Calculated properties

| Compound | Space group | System | Method | Remark | Result | lab value |
|---|---|---|---|---|---|---|
| wurtzite AlSb | P63mc | -0.5% biaxial strain in the (11-20) plane | PBE | - | lowest zone-center optical phonon frequency (negative if imaginary) 46.04 1/cm | - |
| VCo₃N | Pm3̄m | +0.5% (001) biaxial strain | RPBE | - | density of states within about 0.2 eV of the Fermi energy 1.008 states/eV per atom; spin polarization near the Fermi level 35.78 %; largest atomic spin magnetic moment 1.404 μ_B | - |
| TiBiRu₂O₆ | R3 | - | PET-OMat-S (machine-learned potential) | without LO-TO splitting | highest optical phonon frequency at Γ 572 1/cm | - |
| Cd4HgS5 | Imm2 | +2% biaxial strain in the (001) plane | Stillinger-Weber (force field) | - | lowest zone-center optical phonon frequency (negative if imaginary) 66.13 1/cm | - |
| BaCaYTaO6 | F-43m | - | PBE | - | electron effective mass 0.60 mₑ | - |
| SnGeSeTe | Pm | +3.6% shear strain between [100] and [010] | rev-vdW-DF2 | - | calculated direct band gap 0.498 eV | - |
| TiNbCN | R3m | - | revTPSS | - | formation energy per atom -1.2 eV atom⁻¹ | - |
| WMo3S4Te4 | Pm | +3% biaxial strain in the (001) plane, other dimensions held | MS2 | - | electron effective mass 0.70 mₑ | - |
| InGa2AlO6 | R3 | - | PBEsol | - | lowest zone-center optical phonon frequency (negative if imaginary) 147.8 1/cm | - |
| Ni₅AuZn₆ | Pmmm | +3% (100) biaxial strain | LDA | - | density of states within about 0.4 eV of the Fermi energy 0.410 states/eV per atom; strain energy per atom 5.512 meV/atom; average of the two in-plane principal stresses (tension taken as positive) 1.303 GPa | - |
| alpha-Na₂Ti₃Cl₈ | - | - | LDA | - | density of states within about 0.4 eV of the Fermi energy 0.707 states/eV per atom; spin polarization near the Fermi level 69.15 %; largest atomic spin magnetic moment 1.556 μ_B | - |
| NaTi₄Co₃O₁₂ | Immm | - | PBE+U | - | formation energy per atom -2.6 eV atom⁻¹ | - |
| TiVC2 | R-3m | - | PBE | - | density of states within about 0.2 eV of the Fermi energy 0.428 states/eV per atom; average vF 4.009 10⁵ m/s | - |
| Ga₄PAs₂Sb | Pm | - | r2SCAN | doubtful: it includes the strain energy of another functional's geometry | formation energy per atom -0.4 eV atom⁻¹ | - |
| Ta₃B₂Si | P3̄m1 | uniaxial [0001] strain of +2.4%, laterally clamped | PBE | - | density of states within about 0.2 eV of the Fermi energy 0.427 states/eV per atom | - |
| PbTe | Fm3̄m | at p = 4 GPa | PBEsol | - | unit cell dimension a 6.284 Å; calculated density 8.962 g/cm³; mean NN distance 3.142 Å | PbTe (Fm-3m) at ambient pressure: a = 6.46 Å (single crystal, 300 K); PbTe (altaite, Fm-3m) at ambient pressure: density = 8.16 g/cm³ (293 K) |
| PdCoSn₂ | Pnnm | - | PBEsol | - | average volume per atom 18 Å³ per atom | - |
| Mo₄S₂Se₃Te₃ | Pm | uniaxially strained by +0.75% along [100] | PBE+D3(BJ) | - | calculated E_gap 0.0 eV | - |
| δ-Ni₂Si | - | +1.5% (001) biaxial strain | PET-MAD-S 1.6 (machine-learned potential) | - | strain energy per atom 4.290 meV/atom; average of the two in-plane principal stresses (tension taken as positive) 4.210 GPa | - |
| NaSb₃O₉ | P6/mmm | +2% (0001) biaxial strain, out-of-plane dimension fixed | LDA | doubtful | density of states within about 0.4 eV of the Fermi energy 0.531 states/eV per atom | - |
| H₄CuO₂Cl₂ | C2/m | - | HSE03 | not the ground state | largest atomic spin magnetic moment 0.734 μ_B | - |
| Al6N5Sb | Cm | - | PBE | - | average volume per atom 13 Å³ per atom | - |
| Ga₃PAsSb | P3m1 | - | PBE | - | lowest zone-center optical phonon frequency (negative if imaginary) 43.01 1/cm | - |
| alpha-GeTe | R3m | +1.2% uniaxial strain along [0001] | PET-MAD-S 1.6 (machine-learned potential) | without LO-TO splitting | highest optical phonon frequency at Γ 150 1/cm | unstrained GeTe (rhombohedral, R3m): highest zone-centre phonon = 122 cm⁻¹ (A1 mode, Raman) |
| Li₆AsPO₈ | P23 | - | vdW-DF | - | harmonic average of the effective mass of holes over crystal directions 2.148 mₑ | - |
| Ta₂ZrN₃ | P6̄ | - | PET-OMat-S (machine-learned potential) | - | B0 269 GPa | - |
| ZrTiGe2 | Amm2 | +2% biaxial strain in the (001) plane, other dimensions held | LDA | - | mean NN distance 2.672 Å; minimum distance from Zr to its nearest neighbors 2.781 Å; maximum distance from Zr to its first-shell neighbors 3.213 Å | - |
| PdAu₃Ag | P3m1 | using the PdAu₃In cell parameters | r2SCAN | - | mean NN distance 2.739 Å; average distance from the Ag site to its 8 nearest neighbors 2.925 Å | - |
| VCl₂ | C2/m | +1.5% (001) biaxial strain | PET-OMat-S+D3(BJ) (machine-learned potential) | doubtful: it relaxed to a cell whose proportions differ from the given one's by over 8% | strain energy per atom 2.457 meV/atom; average of the two in-plane principal stresses (tension taken as positive) 1.322 GPa | - |
| PbSrTi2O6 | P4mm | - | PBEsol | doubtful | harmonic average of the effective mass of holes over crystal directions 1.473 mₑ | - |
| BN | - | isolated sheet | PBE+D3(BJ) | - | electron affinity 1.2 eV | - |
| VSnSe₄ | P2/m | - | PBE+D3(BJ) | - | average distance from the V site to its 6 nearest neighbors 2.510 Å | - |